CaSO4 (space group F-43m), (110) slab, 6.0 Å thick film by PBE0@PBE → calculated minimum direct band gap 7.638 eV
TaMoSe4 (space group P-6m2), Sb_Ta, substitution level 1/4 by rev-vdW-DF2 → substitutional energy 3.7 eV
Fe9CoPt2 (space group P2/m) by DFT-PBEsol → lattice constant a 5.020 Å, lattice constant b 4.021 Å, lattice parameter c 7.176 Å, β (conventional cell) 92.41 deg
Co2HfSi2 (space group I4/mmm), (100) surface, 5.6 Å film by DFT-PBE → work function φ 4.5 eV